{"compound": "YRh4Ga2Al", "space_group": "R-3m", "method": "DFT (r2SCAN)", "nearest neighbours (Rh–Al) [Å]": 2.46, "nearest neighbours (Rh–Ga) [Å]": 2.58, "nearest neighbours (Y–Rh) [Å]": 2.79}